{"formula": "a-SiO₂ (4.1 OH/nm²)", "case": "HfCl4 adsorbed on a full inhibitor layer of dichlorodimethylsilane (bound by SiMe2Cl2 + H* → SiC2H6Cl* + HCl; 2.8 per nm²), 1.45 nm² supercell, gas pressure 10 Pa", "xc": "transition-state theory on optB88-vdW//r2SCAN+rVV10", "remark": "not checked against measurements; one patch of a glass that a learned potential made; the slab has a lower form; with estimated vibrations", "log10 of the fractional coverage of physisorbed or chemisorbed intact molecules in equilibrium with the gas at 250 °C, not counting reactions": -7.7}